According to DFT-HSE06, CsKH$_2$ (R3m, rhombohedral) (keeping the RbKH$_2$ lattice) has a calculated lowest direct bandgap of 3.678 eV.
According to vdW-DF2, Sc3BiSeTe5 (Cm) has a calculated lowest direct bandgap of 0.915 eV.
At the HSEsol level, Li$_2$GeSSe$_2$ (Imm2, orthorhombic) shows a calculated lowest direct bandgap of 1.225 eV and a hole effective mass (harmonic mean over directions) of 0.711 m₀.
According to DD-RSH-CAM, cubic CsK$_2$Sb ((001) plane strained biaxially by -1%) has a calculated lowest direct bandgap of 1.703 eV. Experimentally, unstrained CsK2Sb (Fm-3m) has a band gap of 1.0 eV.
According to r2SCAN+D3(BJ)+SOC, In$_2$O$_3$ (Pbcn, orthorhombic) has a calculated lowest direct bandgap of 1.637 eV. In the lab, In2O3 (cubic, Ia-3) shows a band gap of 2.8 eV.
At the PBE0 level, Ruddlesden-Popper Ba$_2$ZrO$_4$ (strained +6.75% in shear between [110] and [001]) shows a calculated lowest direct bandgap of 5.455 eV.
According to DFT-HSE06, AgSnGaF$_6$ (P3, trigonal) has a calculated lowest direct bandgap of 5.276 eV.
At the HISS level, Tl$_2$Ga$_2$S$_3$Te (P3m1, trigonal) shows a calculated lowest direct bandgap of 0.924 eV.